formula & space group & system & theory & result \\
\hline
Ni5RuRh4 & #12 & - & r²SCAN & E_form 0.05 eV per atom \\
Cs2PbHgO4 & C2 & - & r²SCAN & computed band gap 1.69 eV \\
Sc2PtAu & P4/mmm & - & r²SCAN & average QTAIM atomic volume of Sc 10.5 Å3; average QTAIM atomic volume of Pt 26.4 Å3; average QTAIM atomic volume of Au 26.8 Å3 \\
RbVBr3 & #194 & - & r²SCAN+U+rVV10 & crystal density 4.22 g/cm3 \\
Li7PaO6 & P1 & - & r²SCAN & effective mass of holes at an angle of 14° to [11−1] 1.1 mₑ; effective mass of holes at an angle of 18° to [1−1−1] 6.1 mₑ; effective mass of holes at an angle of 25° to [1−11] 6.9 mₑ \\
bøgvadite (Na2Ba2SrAl4F20) & - & - & r²SCAN & ΔE(VB1–VB2) 0.00 eV \\
Ti3NiIr2InAl2 & #38 & Ir-193 Moessbauer spectrometry & r²SCAN & Ir Mössbauer isomer shift with respect to iridium metal 1.31 mm/s \\
MgGe(BO3)2 & #148 & - & r²SCAN & band gap E_g neglecting spin-orbit coupling (r2SCAN) 5.40 eV \\
Sr2HfTcO6 & #225 & - & r²SCAN & magnetic moment per atom 0.00 μB/atom \\
BiCd2O2(AsO4) & Cmc21 & - & r²SCAN & number of electrons in occupied 6s states per Bi atom 1.7; mean energy of the filled bismuth 6s states measured from the valence band edge -7.85 eV; number of electrons in occupied 6p states per Bi atom 1.4; mean energy of the filled bismuth 6p states measured from the valence band edge -2.92 eV; number of electrons in occupied 4d states per Cd atom 9.9; mean energy of the filled cadmium 4d states measured from the valence band edge -6.50 eV \\
La2MnPt3Ge4 & P-4m2 & - & r²SCAN & K_0 122 GPa \\
AgTeO4 & #15 & - & r²SCAN & magnetic moment per atom 0.00 μB/atom \\
CaYB12 & Fm-3m & - & r²SCAN & position of the reflectivity dip 740 nm; dip reflectance 5 % \\
SrAl2H2 & #164 & - & r²SCAN & Al–H nearest-neighbor distance 1.70 Å; Sr–H nearest-neighbor distance 2.66 Å \\
Hf3Mn2Pt & P4/mmm & - & r²SCAN & mean Bader effective charge Q_B of Hf 1.31 e; mean Bader effective charge Q_B of Mn -1.13 e; mean Bader effective charge Q_B of Pt -1.68 e \\
MgZr2TaN4 & #10 & - & r²SCAN & color coordinate L* 87; CIE a* -10; yellowness (b*) 45; C*_ab 46 \\
Ca2Fe3Sb(PO4)6 & #146 & - & r²SCAN+U & effective density of states at the valence band edge at room temperature 8.5e+19 cm⁻³; energy separation to the next valence band of the same spin 0.21 eV; energy separation between the spin-up and spin-down valence-band maxima 0.06 eV \\
Y4AgAu2 & R-3m & - & r²SCAN & E_form -0.58 eV per atom \\
YCu4Si3 & #123 & - & r²SCAN & density of electronic states at ε_F 0.29 per eV per atom \\
SrMg2Si2 & I4/mmm & - & r²SCAN & Sr 4d projected DOS at the Fermi level (states/eV per Sr atom) 0.27; Si 3p projected DOS at the Fermi level (states/eV per Si atom) 0.25 \\
CsMgCl3·6H2O & #15 & - & r²SCAN shifted to the HSE06 gap & n_∞ 1.51; electronic dielectric constant 2.27; refractive index at 589 nm 1.52; birefringence in the long-wavelength limit 0.023; Δn at 589 nm 0.024; Abbe coefficient 56 \\
Sc6ON2 & #12 & - & r²SCAN & Sc–N nearest-neighbor distance 2.20 Å; Sc–O nearest-neighbor distance 2.23 Å \\
Zr3Co8Al & #160 & - & r²SCAN & E_form -0.25 eV per atom \\
Sc2MnGe2 & #127 & - & r²SCAN & average volume per atom 18.2 Å3/atom \\